Computed values

r2SCAN predicts that orthorhombic Y₆Au₅Ga (#71) has a cell volume per atom of 23.1 Å³ per atom.
r2SCAN predicts that hexagonal Y₃Mg₃RhPd₂ (#189) has a partial DOS of Y 4d states at EF per eV and Y atom of 0.93, a partial DOS of Rh 4d states at EF per eV and Rh atom of 0.30 and a partial DOS of Pd 4d states at EF per eV and Pd atom of 0.10.
r2SCAN+U gives triclinic MgV₅O₁₀ (#1) a cell volume per atom of 11.0 Å³ per atom.
r2SCAN+rVV10 predicts that orthorhombic CsBa₂LaBr₈ (#47) has a heat of formation of -2.33 eV atom⁻¹.
r2SCAN+rVV10 shifted to the HSE06 gap predicts that Cr(N2H5)2(SO4)2 (P-1) has a refractive index (589 nm, 21° from c) of 1.60, a refractive index at 589 nm in a direction 31° from the b axis of 1.61 and a principal refractive index at 589 nm (25° from a) of 1.62.
r2SCAN gives the 119Sn Mössbauer parameters of rhombohedral In₁₂Ga₇Sn (#148) a chemical isomer shift of tin relative to SnO₂ or CaSnO₃ of 2.54 mm/s, a quadrupole splitting ΔEQ of Sn of 0.28 mm/s, a principal component of the electric field gradient at the tin site of -3.33 ×10²¹ V/m² and a η of the EFG at Sn of 0.00.
r2SCAN gives tetragonal MgGa₂SiAs₄ (#121) a K/G of 1.75, a longitudinal wave speed cL of 5.24 km/s, a vt of 2.98 km/s, an average sound speed v_avg of 3.31 km/s, a Debye temperature TD of 346 K and a glass limit of κ_lat of 0.77 W m⁻¹ K⁻¹.
r2SCAN shifted to the HSE06 gap predicts that monoclinic Ba₂As₃O₆Br (#11) has a refractive index (589 nm, 47° from c) of 1.85, a principal refractive index at 589 nm (30° from a) of 1.90 and a RI at 589 nm (along b) of 1.91.
r2SCAN gives tetragonal HfTe (#109) a worst-axis ρ0λ of 660 ×10⁻¹⁶ Ω m².
r2SCAN gives monoclinic CmB₃O₆ (#15) an E above hull of 16 meV/atom, a cohesive energy of 6.84 eV atom⁻¹, a density of 6.17 g/cc, a total moment μ_tot of 0.00 μB per formula unit and a formation energy per atom including spin-orbit coupling of -2.889 eV atom⁻¹.
r2SCAN gives monoclinic Cs₃AlO₃ (#14) a stiffness matrix element C44 of 8.7 GPa, a stiffness matrix element C55 of 8.4 GPa, a stiffness matrix element C66 of 11.6 GPa, a stiffness matrix element C15 of -2.0 GPa, a stiffness matrix element C25 of -5.5 GPa and a stiffness matrix element C35 of -4.3 GPa.
r2SCAN gives Ti2FeIrSb2 (R3m) a plasma frequency of 1.58 eV, a √⟨v_F²⟩ of 2.18 ×10⁵ m/s, a figure of merit ρ0λ of 45.1 ×10⁻¹⁶ Ω m², a minimum plasma frequency of 1.58 eV, a Drude plasma energy (maximum over directions) of 1.59 eV and a resistivity scaling figure of merit ρλ for the best axis of 45.0 ×10⁻¹⁶ Ω m².